Calculated properties

formula, symmetry, system, functional, remark, result, observed
PtCu3, "Pm-3m, #221", "copper-site arsenic, substituted fraction x = 1/24", r2SCAN, -, unit-cell parameter a 3.695 Å; mean dopant-site bond length (CN = 12) 2.647 Å; per-atom volume change ΔV/V0 0.951 %, -
Mg5CuO6, "C2/m, #12", "copper-site gold, substituted fraction x = 1/4", HISS, doubtful, computed widest band gap in the vicinity of the Fermi level 3.296 eV, -
Y4CS3, I4/mmm, "P substituting for S (site 1 of 2), 1 in 12", PET-MAD-S 1.6 (machine-learned potential), -, substitution energy E_sub 1.06 eV, -
La2ScIr4Sb3, "C222, #21", "iridium-site copper (site 1 of 3), substituted fraction x = 1/12", optB86b-vdW, doubtful: it includes the strain energy of another functional's geometry, substitution energy E_sub 0.23 eV, -
Ga2Al2AsSb3, "Pmm2, #25", "neutral antimony antisite on the arsenic site, 32 atoms/cell", HLE17, -, computed widest band gap in the vicinity of the Fermi level 0.657 eV; computed occupied-unoccupied gap 0.657 eV, -
ZrMo3C2N2(010), "C2/m, #12", slab thickness = 4.4 Å, PET-OMat-S (machine-learned potential), -, surface energy σ 2.36 J m⁻², -
Sc5SbBi4, "Immm, #71", "neutral bismuth self-interstitial, 30 atoms/cell", HSE06, -, density of electronic states g(E) within roughly 0.4 eV on either side of the Fermi level 0.180 states/eV per atom, -
Co5NiCu2, Pmm2, "Fe substituting for Co (next to 8 Co and 4 Cu), 1 in 20", r2SCAN, -, density of electronic states g(E) within roughly 0.4 eV on either side of the Fermi level 0.813 states/eV per atom; spin polarisation in the vicinity of the Fermi level -64.96 %; total spin moment ms of the cell 40.44 μB; maximum spin magnetic moment on a single atom 2.986 μB, -
titanium trisulfide, "P2_1/m, #11", "titanium-site zirconium, substituted fraction x = 1/8", HSE06+D3(BJ), -, computed widest band gap in the vicinity of the Fermi level 1.208 eV; computed occupied-unoccupied gap 1.208 eV, undoped TiS3 (P21/m): band gap = 1.3 eV
Mg2Ni3B, "R-3m, #166", "neutral vacant nickel site, 24 atoms/cell", mBEEF, -, density of electronic states g(E) within roughly 0.4 eV on either side of the Fermi level 0.484 states/eV per atom, -
HfZrNb2Sn2, I4mm, "(100) surface, 6.0 Å film", PBEsol, -, vacuum work function 4.32 eV, -
Cu2ZnSiO4, C2/m, "(010) surface, 4.2 Å film", SevenNet-0+D3(BJ) (machine-learned potential), -, surface energy σ 1.19 J m⁻², -